Simulation summary

[r²SCAN] Ga₃PdIr₂ (space group P4/mmm): bare plasma frequency ωpl = 5.87 eV, square root of the mean-square Fermi velocity = 9.51 ×10⁵ m/s, product of resistivity and mean free path = 13.9 ×10⁻¹⁶ Ω m², minimum plasma frequency = 5.40 eV, largest principal plasma frequency = 6.71 eV, product of bulk resistivity and mean free path (ρ0λ) along the optimal axis = 11.2 ×10⁻¹⁶ Ω m²
[r²SCAN] Au₂Pd₃Mn₃ (space group Cmmm): bare plasma frequency ωpl = 3.98 eV, square root of the mean-square Fermi velocity = 6.84 ×10⁵ m/s, product of resistivity and mean free path = 22.6 ×10⁻¹⁶ Ω m², minimum plasma frequency = 3.68 eV, largest principal plasma frequency = 4.16 eV, product of bulk resistivity and mean free path (ρ0λ) along the optimal axis = 20.4 ×10⁻¹⁶ Ω m²